{"compound": "CaPdIn2", "space_group": "Cmcm", "method": "r2SCAN meta-GGA", "formation energy [eV/atom]": -0.7}
{"compound": "La4Sc4BO10", "space_group": "C2/m", "method": "r2SCAN meta-GGA", "formation energy [eV/atom]": -3.2}
{"compound": "MgGa14N16Po", "space_group": "I4/mmm", "system": "no spin", "method": "r2SCANh", "formation energy [eV/atom]": -0.1}
{"compound": "SrTi(AsO4)2", "space_group": "C2/m, monoclinic", "method": "HSE06 hybrid DFT", "formation energy [eV/atom]": -2.2}
{"compound": "BiTiNbO6", "space_group": "P1, triclinic", "method": "r2SCAN+U", "formation energy [eV/atom]": -2.7}
{"compound": "SrPd5", "space_group": "P6/mmm", "method": "r2SCAN meta-GGA", "formation energy [eV/atom]": -0.4}
{"compound": "AlB2-type USi2", "method": "DFT (PBEsol)", "formation energy [eV/atom]": -0.3, "expt.": "USi2 (tetragonal, I41/amd): formation enthalpy = -129.7 kJ/mol (298 K)"}
{"compound": "LuScO2I2", "space_group": "C2/m", "method": "r2SCAN+rVV10", "formation energy [eV/atom]": -2.9}
{"compound": "BiSc4Te3", "space_group": "I4/mmm, tetragonal", "method": "r2SCAN+rVV10", "formation energy [eV/atom]": -1.2}
{"compound": "HfVSi", "space_group": "Pnma, orthorhombic", "method": "r2SCAN meta-GGA", "formation energy [eV/atom]": -0.8}
{"compound": "Na3YBr6", "space_group": "P21/c", "method": "r2SCAN+rVV10", "formation energy [eV/atom]": -1.9}
{"compound": "Cd2Sn2Sb3P", "space_group": "C2, monoclinic", "method": "r2SCAN+rVV10", "formation energy [eV/atom]": -0.1}
{"compound": "BaCuScS3", "space_group": "Cmcm, orthorhombic", "method": "r2SCAN meta-GGA", "formation energy [eV/atom]": -1.9}
{"compound": "Y2CuS", "space_group": "Cmcm, orthorhombic", "method": "r2SCAN meta-GGA", "formation energy [eV/atom]": -1.3}
{"compound": "rock-salt ScN", "space_group": "Fm-3m", "system": "no spin", "method": "r2SCAN+rVV10", "formation energy [eV/atom]": -2.3, "expt.": "ScN (Fm-3m): formation enthalpy = -75 kcal/mol (298 K)"}
{"compound": "Lu2MnCo2", "space_group": "Immm, orthorhombic", "method": "r2SCAN meta-GGA", "formation energy [eV/atom]": -0.2}